We ran r2SCAN+SOC on a (10-10)-oriented surface of Sc4PtCu2Ga (space group R-3m) (4.0-Å-thick slab) (remark: doubtful: it includes the strain energy of another functional's geometry) and found that its γ_surf is 1.55 J/m2. When SiBiSe3 (space group R-3) is calculated with HSE06+D3(BJ), the calculated largest E_g near the Fermi energy is 1.327 eV and the calculated ε(lowest unoccupied) − ε(highest occupied) is 1.327 eV. When a P substitutional on O (site 3 of 3) in InMoO4F (space group C2/m) (sublattice concentration 1/16) is calculated with HSE, the calculated largest E_g near the Fermi energy is 2.191 eV, the calculated ε(lowest unoccupied) − ε(highest occupied) is 2.191 eV, the net μ_spin per cell is 1 μB and the maximum spin magnetic moment on a single atom is 0.462 μB. We ran MS0 on a neutral Nb vacancy in TaNbRu6 (space group I4/mmm) (32-atom cell, from the pure elements) (remark: doubtful: it includes the strain energy of another functional's geometry) and found that its ΔE_f is 4.95 eV.